Computed values

compound; case; theory; remark; result
(2×1) Si(100) with one fluorine atom chemisorbed on each atom of the surface dimers; etch step (*Si)2(*SiF)Si• + FNO(g) → (*Si)2(*SiF)SiF + NO(g) (the dangling bond taking F from FNO), lateral cell size: 1.18 nm²; HSE06-D3(BJ)//r2SCAN+rVV10; its k-points omit Γ, so the gap may be too wide; "calculated band gap of the thin slab before the reaction step, including surface states 1.44 eV; highest occupied level of the slab relative to the vacuum level before reaction -6.73 eV; lowest unoccupied level of the slab relative to the vacuum level before reaction -5.29 eV"
SiO2(101) surface in the α-cristobalite phase with a silanol number of 4.9 OH/nm² (single silanols); etch step (*O)3SiF + HCl(g) + NH3(g) → (*O)2SiClF + *OH + NH3(g) (HCl breaking the Si-O back bond, with NH3 as the proton's relay), lateral cell size: 1.63 nm²; HSE06-D3(BJ)//r2SCAN+rVV10; the saddle covers only a later part of the step; calculated E_gap (thin slab, incl. surface states, TS) 7.25 eV
β-Si3N4(0001) with NH2 and NH coverages of 6.0 and 6.0 nm⁻²; etch step (*N)2(*NH)SiF + H2S(g) → (*N)2SiF(SH)···*NH2 (H2S adding across the Si-N back bond (to *NH)), lateral cell size: 1.50 nm²; HSE06-D3(BJ)//r2SCAN+rVV10; -; "calculated band gap of the thin slab before the reaction step, including surface states 4.30 eV; highest occupied level of the slab relative to the vacuum level before reaction -5.05 eV; lowest unoccupied level of the slab relative to the vacuum level before reaction -0.74 eV; calculated thin-slab energy gap with the products still on the surface, taking surface states into account 4.41 eV"